r2SCAN predicts that 1.56 at.% Ti-substituted Si (Fd-3m, impurity density 7.7×10²⁰ cm⁻³) (non-SOC calculation, ordered array of neutral impurities, host at its undoped r2SCAN lattice constants) (remark: not checked against measurements) has a mean energy of the Ti d level in the valence band (above the valence band edge) of -0.53 eV, a bottom of the Ti d level in the valence band (above the valence band edge) of -0.93 eV, a top of the Ti d level in the valence band (above the valence band edge) of -0.29 eV, a filling of the Ti d level in the valence band of 100 % and a share on Ti of the Ti d level in the valence band of 30 %.